Calculated properties

GFN1-xTB (tight binding) gives orthorhombic ordered In0.2Al0.8P [Imm2] a bulk modulus of 69 GPa.
DFT (PBEsol) predicts that rhombohedral Na2TaBiO6 [R3] has a bulk modulus of 129 GPa.
rVV10 gives triclinic LiO8 [P-1] a bulk modulus of 37 GPa.
DFT (PBEsol) predicts that monoclinic Cu4TaNb3O12 [C2] has a bulk modulus of 44 GPa.
DFT (r2SCAN) predicts that tetragonal Ca2NiPtN [P4/mmm] has a bulk modulus of 95 GPa.
DFT (r2SCAN) gives cubic HfZr3N [Pm-3m] a bulk modulus of 142 GPa.
MACE-MPA-0 (machine-learned potential) predicts that tetragonal CaPtGa6 [P4/mmm] has a bulk modulus of 63 GPa.
SevenNet-l3i5 (machine-learned potential) predicts that tetragonal Cu5ZnSe [P4/mmm] has a bulk modulus of 99 GPa.
DFT (PBEsol) predicts that cubic Mn4Rh4BiSb3 [P-43m] has a bulk modulus of 125 GPa.
DFT (PBEsol) gives trigonal LaSc2NO2 [P-3m1] a bulk modulus of 177 GPa.
DFT (PBEsol) predicts that tetragonal CsRbLi2Se2 [P4mm] has a bulk modulus of 21 GPa.
PET-OMat-S (machine-learned potential) predicts that CaCrMnP2 [I-4m2] has a bulk modulus of 55 GPa.
PET-OMat-S (machine-learned potential) predicts that orthorhombic K2NaI2Br [Immm] has a bulk modulus of 12 GPa.
MACE-MPA-0 (machine-learned potential) predicts that tetragonal Li2TlSbO4 [I-42m] has a bulk modulus of 54 GPa.
DFT (PBEsol) predicts that orthorhombic Ba4ZrSnO8 [Cmmm] has a bulk modulus of 115 GPa.
rVV10 predicts that rhombohedral ScAs3Te6 [R3m] has a bulk modulus of 39 GPa.